Computed values

V0.75Cr0.25 in #229, randomly mixed alloy by r2SCAN => mixing enthalpy 27.5 meV atom⁻¹, symmetric Margules parameter W 0.147 eV per shared site, ρ 6.57 g/cc, departure of the cell volume from Vegard's law (positive if larger) -1.9 %
GaSbAs (As fraction 0.244) in #216, randomly mixed alloy by r2SCAN+rVV10 => mixing enthalpy 17.5 meV atom⁻¹, symmetric Margules parameter W 0.190 eV per shared site, ρ 5.56 g/cc, departure of the cell volume from Vegard's law (positive if larger) 0.0 %
In1.5La0.5O3 in Ia-3, random alloy by r2SCAN => mixing enthalpy 69.4 meV atom⁻¹, symmetric Margules parameter W 0.926 eV per shared site, ρ 6.72 g/cc, departure of the cell volume from Vegard's law (positive if larger) 0.0 %
SrIn0.5Y1.5O4 in Pnma, random alloy by r2SCAN => mixing enthalpy 11.6 meV atom⁻¹, symmetric Margules parameter W 0.217 eV per shared site, ρ 5.68 g/cc, departure of the cell volume from Vegard's law (positive if larger) 0.1 %
Ta3B1.5Ga0.5 in #127, randomly mixed alloy by r2SCAN => mixing enthalpy 79.6 meV atom⁻¹, symmetric Margules parameter W 1.062 eV per shared site, ρ 14.56 g/cc, departure of the cell volume from Vegard's law (positive if larger) 0.6 %
Ca2Ni0.5Co0.5WO6 in P21/c, random alloy by r2SCAN+U => mixing enthalpy 0.2 meV atom⁻¹, symmetric Margules parameter W 0.008 eV per shared site, ρ 6.01 g/cc, departure of the cell volume from Vegard's law (positive if larger) 0.0 %
(La0.125Gd0.875)2O3 in #164, randomly mixed alloy by r2SCAN => mixing enthalpy 6.1 meV atom⁻¹, symmetric Margules parameter W 0.139 eV per shared site, ρ 8.22 g/cc, departure of the cell volume from Vegard's law (positive if larger) 0.0 %
Mn0.25Co0.75Sn2 in #140, randomly mixed alloy by r2SCAN => mixing enthalpy 7.7 meV atom⁻¹, symmetric Margules parameter W 0.123 eV per shared site, ρ 8.64 g/cc, departure of the cell volume from Vegard's law (positive if larger) 0.4 %
WS1.727Te0.273 in R3m, random alloy by r2SCAN+rVV10 => mixing enthalpy 17.5 meV atom⁻¹, symmetric Margules parameter W 0.223 eV per shared site, ρ 7.75 g/cc, departure of the cell volume from Vegard's law (positive if larger) 2.7 %
Hf3Ge1.5Si0.5 in #127, randomly mixed alloy by r2SCAN => mixing enthalpy 1.2 meV atom⁻¹, symmetric Margules parameter W 0.016 eV per shared site, ρ 11.79 g/cc, departure of the cell volume from Vegard's law (positive if larger) 0.0 %
Hf(S0.6295Se0.3705)2 in #164, randomly mixed alloy by r2SCAN+rVV10 => mixing enthalpy 2.7 meV atom⁻¹, symmetric Margules parameter W 0.017 eV per shared site, ρ 6.52 g/cc, departure of the cell volume from Vegard's law (positive if larger) 0.6 %
Mo0.476V0.524Si2 in #180, randomly mixed alloy by r2SCAN => mixing enthalpy -1.9 meV atom⁻¹, symmetric Margules parameter W -0.022 eV per shared site, net spin magnetization 0.01 μ_B/atom, ρ 5.52 g/cc, departure of the cell volume from Vegard's law (positive if larger) 0.2 %
Pb0.25Ir0.75O2 in P42/mnm, random alloy by r2SCAN => mixing enthalpy 46.5 meV atom⁻¹, symmetric Margules parameter W 0.744 eV per shared site, net spin magnetization 0.02 μ_B/atom, ρ 11.01 g/cc, departure of the cell volume from Vegard's law (positive if larger) 0.3 %
Mo0.65Pt0.35S2 in #160, randomly mixed alloy by r2SCAN+rVV10 (remark: The cell didn't keep the structure that is given, since its atoms moved up to 1.4 Å from their sites, so its values are those of a distorted form) => mixing enthalpy -6.7 meV atom⁻¹, symmetric Margules parameter W -0.089 eV per shared site, net spin magnetization 0.03 μ_B/atom, ρ 5.59 g/cc, departure of the cell volume from Vegard's law (positive if larger) 7.0 %
Fe0.733Ni0.267B in #63, randomly mixed alloy by r2SCAN => mixing enthalpy 18.9 meV atom⁻¹, symmetric Margules parameter W 0.194 eV per shared site, net spin magnetization 0.66 μ_B/atom, ρ 6.99 g/cc, departure of the cell volume from Vegard's law (positive if larger) -0.1 %
Ni0.5Mn0.5MoO4 in #13, randomly mixed alloy by r2SCAN+U => mixing enthalpy 3.7 meV atom⁻¹, symmetric Margules parameter W 0.089 eV per shared site, net spin magnetization 0.00 μ_B/atom, ρ 5.45 g/cc, departure of the cell volume from Vegard's law (positive if larger) -0.2 %